Within r2SCAN, CoZrH3 (space group Cmcm, #63) (wavelength: 633, thickness: 10) is found to have a CIELAB yellow-blue coordinate b* of 2, a C* of 2, a solar absorptivity of a planar surface of 54 % and a luminous transmittance in daylight (10 nm film) of 25 %. Ga8Se (space group I4/mmm) (wavelength: 555, thickness: 200) was studied in PBEsol, where its CIELAB yellow-blue coordinate b* equals 2, its C* equals 2, its solar absorptivity of a planar surface equals 12 %, its luminous transmittance in daylight (200 nm film) equals 0.00 %, its bandwidth of hyperbolic dispersion equals 0.00 eV and its difference in reflectivity between polarization directions at a wavelength of 555 nm equals 0 points. V3Sn (space group Cmcm) (wavelength: 555, thickness: 200) was studied in PBEsol, where its CIELAB yellow-blue coordinate b* equals 1, its C* equals 2, its solar absorptivity of a planar surface equals 41 %, its luminous transmittance in daylight (200 nm film) equals 0.00 %, its bandwidth of hyperbolic dispersion equals 0.00 eV and its difference in reflectivity between polarization directions at a wavelength of 555 nm equals 10 points. Within PBEsol, Al16Pd3Y4 (space group P4/mmm, #123) (wavelength: 633, thickness: 10) is found to have a CIELAB yellow-blue coordinate b* of -1, a C* of 1, a solar absorptivity of a planar surface of 40 %, a luminous transmittance in daylight (10 nm film) of 15 %, a bandwidth of hyperbolic dispersion of 0.00 eV and a difference in reflectivity between polarization directions at a wavelength of 633 nm of 5 points. Within r2SCAN, Cu2SmSi2 (space group I4/mmm, #139) (wavelength: 633, thickness: 10) is found to have a CIELAB yellow-blue coordinate b* of 1, a C* of 4, a solar absorptivity of a planar surface of 46 %, a luminous transmittance in daylight (10 nm film) of 27 %, a bandwidth of hyperbolic dispersion of 0.00 eV and a difference in reflectivity between polarization directions at a wavelength of 633 nm of 3 points. Within PBEsol, CuBiAg2Se4 (space group I-4, #82) (wavelength: 633, thickness: 10) is found to have a CIELAB yellow-blue coordinate b* of 1, a C* of 8, a solar absorptivity of a planar surface of 65 %, a luminous transmittance in daylight (10 nm film) of 47 %, a bandwidth of hyperbolic dispersion of 0.00 eV and a difference in reflectivity between polarization directions at a wavelength of 633 nm of 1 points. UNiIr2 (space group P4/mmm) (wavelength: 633, thickness: 10) was studied in r2SCAN, where its CIELAB yellow-blue coordinate b* equals 2, its C* equals 4, its solar absorptivity of a planar surface equals 44 %, its luminous transmittance in daylight (10 nm film) equals 15 %, its bandwidth of hyperbolic dispersion equals 0.00 eV and its difference in reflectivity between polarization directions at a wavelength of 633 nm equals 2 points. Within PBEsol, Bi3Y4Te (space group I4/mmm, #139) (wavelength: 555, thickness: 200) is found to have a CIELAB yellow-blue coordinate b* of 0.0, a C* of 1, a solar absorptivity of a planar surface of 58 %, a luminous transmittance in daylight (200 nm film) of 0.00 %, a bandwidth of hyperbolic dispersion of 0.00 eV and a difference in reflectivity between polarization directions at a wavelength of 555 nm of 1 points. Within PBEsol, In3Sr7N2 (space group Cmmm, #65) (wavelength: 555, thickness: 200) is found to have a CIELAB yellow-blue coordinate b* of -1, a C* of 2, a solar absorptivity of a planar surface of 55 %, a luminous transmittance in daylight (200 nm film) of 0.00 %, a bandwidth of hyperbolic dispersion of 0.20 eV and a difference in reflectivity between polarization directions at a wavelength of 555 nm of 19 points. antiperovskite AlTi3N (wavelength: 633, thickness: 10) was studied in PBEsol, where its CIELAB yellow-blue coordinate b* equals 2, its C* equals 3, its solar absorptivity of a planar surface equals 47 %, its luminous transmittance in daylight (10 nm film) equals 16 %, its bandwidth of hyperbolic dispersion equals 0.00 eV and its difference in reflectivity between polarization directions at a wavelength of 633 nm equals 0 points. Within PBEsol, AlHf4N3 (space group P63/mmc) (wavelength: 555, thickness: 200) is found to have a CIELAB yellow-blue coordinate b* of 5, a C* of 7, a solar absorptivity of a planar surface of 37 %, a luminous transmittance in daylight (200 nm film) of 0.00 %, a bandwidth of hyperbolic dispersion of 0.00 eV and a difference in reflectivity between polarization directions at a wavelength of 555 nm of 12 points. Within PBEsol, Zn3Ni12Hf (space group Im-3m, #229) (wavelength: 633, thickness: 10) is found to have a CIELAB yellow-blue coordinate b* of 3, a C* of 3, a solar absorptivity of a planar surface of 35 %, a luminous transmittance in daylight (10 nm film) of 19 %, a bandwidth of hyperbolic dispersion of 0.00 eV and a difference in reflectivity between polarization directions at a wavelength of 633 nm of 0 points. Cu2Te3 (space group Pmma, #51) (wavelength: 633, thickness: 10) was studied in r2SCAN, where its CIELAB yellow-blue coordinate b* equals 8, its C* equals 9, its solar absorptivity of a planar surface equals 50 %, its luminous transmittance in daylight (10 nm film) equals 36 %, its bandwidth of hyperbolic dispersion equals 0.00 eV and its difference in reflectivity between polarization directions at a wavelength of 633 nm equals 12 points. CdNi2Sc6 (space group Immm, #71) (wavelength: 267, thickness: 10) was studied in r2SCAN, where its CIELAB yellow-blue coordinate b* equals 2, its C* equals 3, its solar absorptivity of a planar surface equals 43 %, its luminous transmittance in daylight (10 nm film) equals 31 %, its bandwidth of hyperbolic dispersion equals 0.00 eV and its difference in reflectivity between polarization directions at a wavelength of 267 nm equals 3 points. Within PBEsol, CuRhZr (space group Cmcm, #63) (wavelength: 633, thickness: 10) is found to have a CIELAB yellow-blue coordinate b* of 0.0, a C* of 1, a solar absorptivity of a planar surface of 41 %, a luminous transmittance in daylight (10 nm film) of 21 %, a bandwidth of hyperbolic dispersion of 0.00 eV and a difference in reflectivity between polarization directions at a wavelength of 633 nm of 11 points. Within PBEsol, PdNb3 (space group Cmmm, #65) (wavelength: 555, thickness: 200) is found to have a CIELAB yellow-blue coordinate b* of 5, a C* of 6, a solar absorptivity of a planar surface of 31 %, a luminous transmittance in daylight (200 nm film) of 0.00 %, a bandwidth of hyperbolic dispersion of 0.00 eV and a difference in reflectivity between polarization directions at a wavelength of 555 nm of 3 points.